Simulation summary

When a Hf atom occupying a Zr lattice site ($\mathrm{Hf_{Zr}}$) (site 1 of 2) in trigonal NbTi$_{3}$Zr$_{2}$N$_{6}$ (#156) (sublattice concentration 1/8) is calculated with r2SCAN-L, the density of states within about 0.4 eV of the Fermi level is 0.414 states/eV per atom.